Simulation summary

Within HSE06, Pt substituting for Si in beta-silicon nitride (charge -3, spin 1/2, about C1 symmetry, nucleus: Pt with 4 N at 2.00 to 2.28 Å and 1 Si at 2.30 Å, part of the defect and with the most spin) (remark: transition-metal guests' couplings missed their lab check; much of the isotropic part may be the PAW potential's error; the orbital term is left out, and may be large) is found to have a principal ¹⁹⁵Pt hyperfine value (smallest in size) of 1777 MHz, a principal ¹⁹⁵Pt hyperfine value (middle in size) of 1985 MHz, a principal ¹⁹⁵Pt hyperfine value (largest in size) of 2653 MHz and a core-polarization part of the isotropic ¹⁹⁵Pt hyperfine coupling of -818 MHz.